Calculated properties

Compound & System & Functional & Remark & Binding energy of occupied level 7 (counted from the highest, with levels of like energy grouped) [eV] & Binding energy of occupied level 8 (counted from the highest, with levels of like energy grouped) [eV] & Binding energy of occupied level 9 (counted from the highest, with levels of like energy grouped) [eV] & Binding energy of occupied level 10 (counted from the highest, with levels of like energy grouped) [eV] & Binding energy of occupied level 11 (counted from the highest, with levels of like energy grouped) [eV] & Binding energy of occupied level 12 (counted from the highest, with levels of like energy grouped) [eV] \\
\hline
gaseous SiH3(OiPr) & name: isopropoxysilane & G0W0@ωB97X-D3(BJ)//ωB97X-D3(BJ) & - & 14.0 & 15.3 & 15.7 & 16.2 & 18.4 & 19.9 \\
gaseous Ta(allyl)Cl4 & name: (allyl)tetrachlorotantalum & G0W0@ωB97X-D3(BJ)//ωB97X-D3(BJ) & not checked against measurements & 12.9 & 13.4 & 13.4 & 13.8 & 14.2 & 14.2 \\